Calculated properties

According to r²SCAN ΔSCF on r²SCAN+rVV10 geometries, a surface Ta atom (bonded to 5 N, and to Ru of the adsorbate; level with the adsorbate-free surface's top heavy atom) beside intact adsorbed Ru(EtCp)2 on adsorbate-free cubic-phase TaN(100) with structural distortion (adsorbate coverage of 0.65 per nm²) (remark: its lab check passed, but had no case like this; the thin slab distorts; the surface is metastable, as it has a lower form; a lower magnetic state wasn't used; partly dissociated, with a bond stretched by over 18%; the slab is probably too thin, so it may be 0.4 eV off; a bond of the surface opens) has a Ta 4f7/2 core-level shift with respect to the substrate line of -0.07 eV, a Ta 4f7/2 core-level shift excluding final-state screening, relative to the same line of the substrate of -0.48 eV and a screening component of the substrate-referenced tantalum 4f7/2 binding-energy shift of 0.41 eV.

According to r²SCAN, an O atom (bonded to 1 In, 1 Ga and 2 Zn; 3.99 Å from the defect) at interstitial H (charge -1; as a hydroxyl; nearest metals Zn at 2.2 Å, Zn at 2.4 Å, In at 2.5 Å, Zn at 2.7 Å and In at 2.7 Å) in amorphous indium gallium zinc oxide with an atomic ratio of In:Ga:Zn = 5:1:6 (remark: such values missed their lab check; a learned potential made the glass; it may ionize in a larger cell; metals trap two of the electrons, and in HSE06 such forms are almost never as stable as charge +1) has a NQCC C_Q for ¹⁷O of -1.86 MHz and an asymmetry ηQ of the quadrupole coupling tensor of 0.61.

At the GGA-PBEsol level, the band of the Si-H stretch of SiH bonded to three Si (2 modes per cell) at the reacting site after the step O-H* + O-MoO2Cl* → (O)2MoO2* + HCl (earlier: MoO2Cl2 binds at O-H and loses Cl as HCl) on Si(100)-(2×1) surface made up of H–Si–Si–OH dimers with all OH groups on one side of the row (computational cell 1.2 nm² in area) (remark: the product may have lower forms) shows an average interatomic distance in the bonds that stretch of 1.503 Å.

At the HSE06 on r²SCAN+rVV10 geometries level, Pca2₁ ZrO2:N (3.12% anion-site substitution, 1.56% of O sites vacant for charge compensation) ((111) film, 0% biaxial strain, Zr32O61N2 supercell, uniform switching with O crossing the cation planes via Pbcm) shows a theoretical energy gap (at the transition state) of 4.10 eV.

At the HSE06 level, interstitial carbon close to the interface of Al2O3 with the (0001) face of 4H-SiC (1.1 Å into the amorphous Al2O3 from interface 1, the Si face, (0001), of 4H-SiC against Al2O3, bonded to 1 Al + 2 O at charge +2, bonded to 3 Al + 1 O at charge -2, Fermi level at the VBM of 4H-SiC, against graphite) (remark: one site in one model; includes a wider rearrangement of the stack; not checked against measurements) shows a formation energy, charge state +1 of 2.61 eV and a formation energy, charge state 0 of 4.19 eV.

At the r²SCAN level, a Zn atom (bonded to 4 O; 3.63 Å from the defect) at an O vacancy (charge +2; the missing O was bonded to 1 In and 2 Zn; nearest metals Zn at 2.2 Å, In at 2.2 Å, Zn at 2.2 Å, Zn at 2.5 Å and Zn at 2.8 Å) in amorphous InZnO_x (In/Zn = 1/3) (remark: such values missed their lab check; a learned potential made the glass; the sign means little, as η is near 1) shows a zinc-67 quadrupolar coupling C_Q of 16.0 MHz and an asymmetry ηQ of the quadrupole coupling tensor of 0.99.

According to r²SCAN on r²SCAN+rVV10 geometries, a C atom (in C16H40N4Ta, which has no bond to the surface; bonded to 3 H and C; one of 9 alike) of reacted Ta(NtBu)(NEt2)3 (turned into C16H40N4Ta (with H from the slab, with no bond to the surface)) on (0001) surface of β-Si3N4 with OH and NH coverages of 6.0 and 6.0 nm⁻² (adsorbate coverage of 0.67 per nm²) (remark: the surface is metastable, as it has a lower form; other products may be lower) has a C Bader charge (ground state) of 0.04 e, a Bader charge of C with the core hole (hole charge included) of -1.08 e, a core-hole-induced increase in the adsorbate's Bader electron count (overestimates CT) of 0.05 and a difference between the highest and lowest initial-state C 1s shifts of like atoms of 0.29 eV.

At the r²SCAN level, O on C's site at the C core of the Lomer edge dislocation in SiC in F-43m (Burgers vector 1/2⟨110⟩, line along ⟨110⟩, glide plane (001), core structure: 5/7 ring, one defect per 12.3 Å of line) (remark: not checked against measurements; the crystal between the cell's cores is strongly sheared) shows a (+2/+1) transition level above the bulk valence band maximum for the defect at the dislocation core of 1.07 eV, a (+1/0) transition level above the bulk valence band maximum for the defect at the dislocation core of 1.43 eV, a +2/+1 charge-state transition energy in the bulk crystal, away from the dislocation, referenced to the bulk valence band edge of 1.43 eV and a +1/0 charge-state transition energy in the bulk crystal, away from the dislocation, referenced to the bulk valence band edge of 1.69 eV.

At the r²SCAN ΔSCF level, an O atom (neighbours Ga at 1.84 Å (which has 4 O), Ga at 1.86 Å (4 O), In at 2.15 Å (5 O)) in amorphous In-Ga oxide (In:Ga = 1:5) (defect-free, quenched sample 6) (remark: not checked against measurements; a learned potential made the glass) shows an oxygen 1s core-level binding energy minus its mean value in the film without defects of 0.26 eV.

At the r²SCAN level, a nearest-neighbor Ti(Mg)–H(i) pair in magnesium oxide MgO in Fm-3m, #225 (charge 0, C3v symmetry, local vibrational mode: the highest of 2, mainly a stretch of Ti-H) shows a deuterium isotopic shift Δν in the harmonic approximation (D substituted for the defect H) of -586.0 cm⁻¹ and a H/D wavenumber ratio in the harmonic approximation on deuteration of the defect of 1.399.

According to r²SCAN, an O atom (bonded to 2 In and 1 Zn; 2.63 Å from the defect) at an O vacancy holding one H (charge +1; as H on metal; the missing O was bonded to 3 In and 1 Zn; nearest metals In at 2.1 Å, Zn at 2.4 Å, In at 2.6 Å, In at 2.7 Å and In at 3.0 Å) in amorphous InZnO_x (In/Zn = 2/1) (remark: such values missed their lab check; a learned potential made the glass; includes a lasting rearrangement of the glass) has a NQCC C_Q for ¹⁷O of -2.57 MHz and an asymmetry ηQ of the quadrupole coupling tensor of 0.63.

According to TASK on r²SCAN+rVV10 geometries, FE KNbO3 (tetragonal, P4mm, (001) orientation) contacted on both sides by TiN(001) electrodes shorted together (17 cation planes thick, ending in KO, rock-salt TiN strained to fit the film, started as one domain, polarity named as it started) (remark: the same calculation in HSE06 missed its lab check; the electrode is strained by up to 6.0%; the film split into two opposed domains, so its polarization and field are only means; carriers spilled into the film in r2SCAN+rVV10, so barriers and fields reflect a pinned band edge, not the interface; rough, as the potential in the film isn't linear) has an electron injection barrier at the electrode from which the polarization points away of -0.46 eV, an n-type SBH (polarization into the interface) of -0.44 eV, a hole injection barrier at the electrode from which the polarization points away of 2.87 eV and a hole Schottky barrier height with polarization pointing toward the interface of 2.85 eV.